compound, space group, system, method, remark, result
cubic Ta, Im-3m, Br–vacancy complex, RPBE on rescaled r2SCAN geometries, not checked against measurements, common logarithm of the vacancy content per matrix atom that puts half of the Br in Br–vacancy complexes at 100 °C -65.9; common logarithm of the vacancy content per matrix atom that puts half of the Br in Br–vacancy complexes at 400 °C -37.3; common logarithm of the vacancy content per matrix atom that puts half of the Br in Br–vacancy complexes at 800 °C -24.1
amorphous InGaZnO4 with a low mass density of 5.53 g cm⁻³, -, "In atom (bonded to 6 O; 3.33 Å from the defect) at two interstitial H from a split H2 (charge 0; as one H on metal and a hydroxyl; the metals nearest to either H are Zn at 1.6 Å, Ga at 2.4 Å, Zn at 2.5 Å, Ga at 2.6 Å and Zn at 2.7 Å)", HSE06 on r2SCAN geometries, "such values missed their lab check, which had only other elements; a learned potential made the glass", ¹¹⁵In nuclear quadrupole coupling constant (C_Q) 145 MHz
TiTaN2, I41/amd, "Mn migration by the interstitial mechanism, an ordered alloy", r2SCAN meta-GGA, -, Bader atomic charge of manganese in the transition-state configuration 0.22 e; transition-state manganese magnetic moment 0 μ_B; relaxation volume at the saddle point 16.7 Å3; d_min(Mn-N) at the TS 1.84 Å; d_min(Mn-Ti) at the TS 1.86 Å; d_min(Mn-Ta) at the TS 2.32 Å
HfB2, P6/mmm, "H trapped at a vacancy of Hf, H next to 1 B", RPBE on rescaled r2SCAN geometries, not checked against measurements, "binding energy of interstitial hydrogen to the vacancy excluding ZPE (positive for attraction) 1.23 eV; trapping energy of interstitial hydrogen at the vacancy (positive if trapping is favourable, including r2SCAN zero-point energy) 1.26 eV"
wurtzite AlN, P63mc, "hafnium replacing aluminum complexed with silicon replacing aluminum, charge -1, spin 1/2, about Cs symmetry, nucleus: Hf with 5 N at 2.00 to 2.93 Å and 1 Si at 2.58 Å, part of the defect and with the most spin", HSE06 hybrid DFT, "hardly checked against measurements for such a metal; the orbital term is left out, and may be large; the isotropic part lacks core polarization", ¹⁷⁷Hf isotropic hyperfine parameter a_iso -15.1 MHz; axial part (A∥ − A_iso)/2 of the ¹⁷⁷Hf hyperfine tensor -8.69 MHz
4H-SiC, -, "carbon on the silicon site complexed with a carbon interstitial, 4H polytype, charge +1, spin 1/2, on the quasi-cubic site of Si, about Cs symmetry, nucleus: C with 1 C at 1.47 Å and 3 Si at 1.90 to 2.02 Å, 2.34 Å from the atom with the most spin", r2SCAN on HSE06 geometries, -, Voronoi atomic spin population ρ 0.043 electrons
elementary step *Hf(NH3)F2 → *Hf(NH2)(HF)F on the Hf/N-terminated (100) surface of HfN, -, -, RPBE//rev-vdW-DF2, "the path's real top is probably higher; probably too high; only an estimate, as no saddle converged", "intrinsic activation energy of the surface step, from the adsorbed reactant 2.54 eV"
one Zr atom filling a single Ti vacancy 0.2 Å beneath the Si/Ti-terminated (0001) facet of Ti5Si3, -, -, rev-vdW-DF2, this method missed its lab check on pure metals, "Zr-for-Ti substitution energy vs. solid zirconium and titanium -0.10 eV; solute segregation energy (zero at the corresponding site 5.1 Å deep, negative where this site is more stable) 0.01 eV"
cubic ordered In0.25Al0.75P, P-43m, "hydrogen replacing phosphorus, chemically ordered alloy", r2SCAN with HSE06 band edges, -, upper limit of the stable charge-state range 2 e
zinc blende InAs, -, "aluminum interstitial defect, N_defect = 1e20 cm^-3, charge state +3, free-carrier scattering omitted", PBEsol (partly with r2SCAN force constants) + T-matrix and Boltzmann transport, the same calculation in r2SCAN missed its lab check on dopants that give free carriers; the defect's scattering is probably a little low; the host's gap nearly or wholly closes in this functional, κL at 200 K 16.7 W/(m K); κL at 400 K 8.87 W/(m K); κL at 600 K 5.97 W/(m K)
amorphous SiO2 with 4.1 OH per nm², -, "etch step (*O)3SiF + Cl2(g) → (*O)2SiClF + *OCl (Cl2 breaking the Si-O back bond), at the Si that starts bonded to F at 1.59, O at 1.60, O at 1.63 and O at 1.63 Å, whose 1.63 Å bond breaks, 1.45 nm² cell", transition-state theory on HSE06-D3(BJ)//r2SCAN+rVV10, "r2SCAN+rVV10 missed its lab check on barriers; a lower path may exist; a spin crossing wasn't calculated; its electronic state is in doubt; one patch of a glass that a learned potential made; one site of one small amorphous model; the reference surface relaxed to a lower form; the surface is metastable, as it has a lower form", log10 of the elementary-step rate per free surface site in s⁻¹ from the gas at p = 1 Torr and T = 25 °C -47.5; log10 of the elementary-step rate per free surface site in s⁻¹ from the gas at p = 1 Torr and T = 250 °C -25.8; log10 of the elementary-step rate per free surface site in s⁻¹ from the gas at p = 1 Torr and T = 600 °C -14.1; log10 of the rate constant in s⁻¹ for reaction from the adsorbed state at 25 °C -44.5; log10 of the rate constant in s⁻¹ for reaction from the adsorbed state at 250 °C -19.9; log10 of the rate constant in s⁻¹ for reaction from the adsorbed state at 600 °C -6.8
hexagonal Ti3SiC2, P63/mmc, "interstitial oxygen diffusion, O on the C site with that C atom displaced, fastest direction, in the (001) plane, 1 bar O2, dilute limit, no compound formation", RPBE + harmonic transition-state theory on rescaled r2SCAN geometries and vibrations, "not checked against measurements; the lowest interstitial has a host atom off its site, which may take a high barrier to reach; reaching this path from the most stable site may cost more; beyond the dilute limit, so only a formal value", log₁₀[Φ/(atoms m⁻¹ s⁻¹)] at 100 °C 31.4; log₁₀[Φ/(atoms m⁻¹ s⁻¹)] at 400 °C 25.4; log₁₀[Φ/(atoms m⁻¹ s⁻¹)] at 800 °C 22.6
hexagonal NbB2, P6/mmm, interstitial palladium diffusion, PBEsol on r2SCAN geometries, not checked against measurements, "migration barrier within the (001) plane 3.66 eV; upper bound on the barrier to 3D long-range migration, Em 3.66 eV; highest saddle-point energy along the Pd diffusion path relative to bulk Pd 10.56 eV; true interstitial energy above the ground-state configuration on a host lattice site 3.51 eV; migration barrier for purely interstitial diffusion, without occupying a host lattice site 0.15 eV"
amorphous In-Ga oxide (In:Ga = 2:1), -, "O atom (bonded to 1 In and 2 Ga at 1.84 to 2.09 Å), defect-free, quenched sample 4", LAK on r2SCAN geometries, such values missed their lab check; a learned potential made the glass, electric quadrupole coupling constant C_Q of the O-17 nucleus 4.21 MHz
net deposition reaction 5MoOCl4(g) + 32SiHCl3(g) = Mo5Si3(s) + 29SiCl4(g) + 11H2(g) + 5H2O(g), -, -, optB88-vdW//rev-vdW-DF2, "this method missed its lab check, putting depositions too far uphill", "electronic energy of reaction -11.82 eV; thermodynamic driving force as ΔG of reaction at 200 °C, each gas at 1 bar -13.34 eV; thermodynamic driving force as ΔG of reaction at 300 °C, each gas at 1 bar -13.71 eV; thermodynamic driving force as ΔG of reaction at 400 °C, each gas at 1 bar -14.07 eV"
hexagonal La2O3, -, "hafnium replacing lanthanum complexed with a missing lanthanum atom, charge -3, spin 1/2, about C1 symmetry, nucleus: Hf with 5 O at 1.99 to 2.13 Å, part of the defect, 4.05 Å from the atom with the most spin", HSE06 hybrid DFT, not fully relaxed; probably depends on the cell's size; the isotropic part lacks core polarization, ¹⁷⁷Hf isotropic hyperfine parameter a_iso 22.4 MHz; axial part (A∥ − A_iso)/2 of the ¹⁷⁷Hf hyperfine tensor 0.19 MHz
non-crystalline In–Ga–Zn oxide with [In]:[Ga]:[Zn] = 5:1:6, -, "H atom (neighbours Ga at 1.82 Å (which has 3 O), In at 1.88 Å (4 O); nearest O at 2.58 and 2.60 Å) at an O vacancy holding one H (charge -1; as H on metal; the missing O was bonded to 2 In and 1 Ga; nearest metals Ga at 1.6 Å, In at 1.7 Å, In at 2.4 Å, Zn at 3.3 Å and Zn at 3.7 Å)", LAK on r2SCAN geometries, "such values missed their lab check, which had only other elements; a learned potential made the glass; it may ionize in a larger cell; metals trap two of the electrons, and in HSE06 such forms are almost never as stable as charge +1", nuclear quadrupole coupling constant C_Q of ²H 0.055 MHz; EFG tensor asymmetry 0.28
hydrogen interstitial (H_i) in amorphous In-Si oxide with In:Si = 14:1, -, "152-atom supercell, sample 3", HSE06 + transition-state theory with r2SCAN prefactors, "a learned potential made the glass; the activation energy is too high, to judge by measurements on In-Ga-Zn oxides", "Arrhenius activation energy of the defect diffusivity (q = +1, 100–400 °C) 1.27 eV; Arrhenius pre-exponential of the diffusivity as log10(D0 in cm²/s), q = +1, T = 100–400 °C -1.2"
diffusion of the Si vacancy along the (114)[1-10] symmetric tilt grain boundary in C11b WSi2, -, -, r2SCAN meta-GGA, not checked against measurements, energy of the defect at the boundary minus that of the same defect in bulk WSi2 -1.68 eV
vacant O site near the junction of Si2N2O with the (001) surface of Si, -, "d = 2.7 Å into a-Si2N2O from interface 1, 2 Si nearest neighbors, EF − EV(Si) = 0, O2-molecule chemical potential", HISS, one site in one model; the defect moves or rebonds away from this site; not checked against measurements, E_form(q = 0) 4.93 eV
amorphous Al2O3 with 7.2 F per nm², -, "ligand transfer F* + B(CH3)3 → CH3* + BF(CH3)2, which hands CH3 to a top Al atom (originally bonded to 2 O and 2 F), 1.11 nm² cell", rev-vdW-DF2//r2SCAN+rVV10, "r2SCAN+rVV10 missed its lab check on barriers; one patch of a glass that a learned potential made; the surface is metastable, as it has a lower form", "forward activation barrier starting from the adsorbed reactant 0.63 eV; relative energy of the transition state, with the separated reactants as zero 0.26 eV; barrier for the reverse step, starting from the adsorbed products 0.20 eV"
monoclinic HfO2, P21/c, "In on Hf's site next to Ti on Hf's site, in its lowest form at each charge", r2SCAN meta-GGA, the pair may not be bound; its two charges lie on unlike sites or axes; one charge would lose its carrier to a band; not checked against measurements, triple acceptor level (3-/2-) above Ev 4.63 eV; ∂(ε(-2/-3) − E_VBM)/∂P 34 meV/GPa; pressure coefficient of the energy separation from the (-2/-3) level up to the CBM -29 meV/GPa
wurtzite GaN co-doped with Sr (8.33% of cation sites) and Sn (8.33% of cation sites), -, "zero external stress, random alloy modelled by one Ga40Sr4Sn4N48 SQS", HSE06 hybrid DFT, this method missed its lab check, theoretical electronic band gap (counting any defect levels) 2.13 eV
rutile (TiO2), -, "technetium replacing titanium, charge 0, spin 3/2, about D2h symmetry, nucleus: O with 2 Ti at 1.95 Å and 1 Tc at 2.00 Å, 2.0 Å from the atom with the most spin, mean of 2 alike", HSE06 hybrid DFT, -, p-projected spin magnetization within the atom's PAW sphere 0.023 electrons